At the r²SCAN+D3(BJ) level, a neutral In antisite on the Ag site (InAg) (10-fold site) in rhombohedral Ag12In6Sn (R-3, No. 148) (38-atom cell) shows a density of states within about 0.4 eV of the Fermi level of 0.272 states/eV per atom.

According to PBEsol+D3(BJ), orthorhombic GaAl2As3 (010) (Pmn2_1, No. 31) (12.1 Å film) has an electron affinity of 4.23 eV.